Calculated properties

compound	symmetry	system	theory	remark	result
trigonal Au5Pd5La2	P-3m1	Y substituting for La, 1/6 substitution	DFT-r2SCAN	doubtful: it includes the strain energy of another functional's geometry	energy of substitution 0.42 eV
wurtzite GaN	-	neutral interstitial F atom, calculated in a cell of 36 atoms	DFT-PBEsol	-	largest displacement of a host atom 0.117 Å